Computed values

bcc Mo symmetric tilt Σ9 (114)/[1-10] GB with Ar solute (one solute atom per 0.84 nm²) was studied in PBEsol (remark: only its sign in r2SCAN was checked against measurements), where its Rice-Wang change in the work of separation per solute atom (negative if embrittling) (solute left where the cleavage finds it) equals -4.75 eV.

Within r²SCAN, Mn substituting for Ni at the Σ11 (113)[1-10] symmetric tilt grain boundary in fluorite NiSi2 (one solute atom per 0.72 nm²) (remark: not checked against measurements; the cut leaves faces that lie above the crystal's plain ones) is found to have a Rice-Wang change in the work of separation per solute atom (negative if embrittling) (solute left where the cleavage finds it) of 0.24 eV, a change in the work of separation per area (solute left where the cleavage finds it) of 0.05 J/m² and a free-surface segregation energy from a substitutional site in bulk NiSi2 (negative if bound) (solute left where the cleavage finds it) of 0.87 eV.

Within RPBE, Nb at the coincidence interface of Ir(111) with Ti-terminated TiN(111) (one solute atom per 1.02 nm², matched at 16:13 surface cells, rotated by 13.9°, TiN strained by 0.8% and 0.8%) (remark: the same calculation in r2SCAN missed its lab check; an idealized interface, with no sites tried inside the TiN; the conductor would break within itself first) is found to have a Rice-Wang change in the work of separation per solute atom (negative if embrittling) (solute on the TiN fracture surface) of 3.36 eV.

Within PBEsol, O substituting for N at the Σ13 (510)[001] symmetric tilt grain boundary in rock-salt TiN (one solute atom per 0.91 nm²) (remark: not checked against measurements) is found to have a Rice-Wang change in the work of separation per solute atom (negative if embrittling) (solute at its most stable site on either fracture surface) of -0.34 eV.